Calculated properties

orthorhombic TlIn$_3$Cu$_2$Cl$_4$Br$_4$ in Amm2 by r2SCAN (remark: doubtful: it includes the strain energy of another functional's geometry) => energy relative to the composition-weighted average of Tl$_2$CuCl$_2$Br$_2$ and In$_2$CuCl$_2$Br$_2$ in their I4/mmm forms -2.413 meV/atom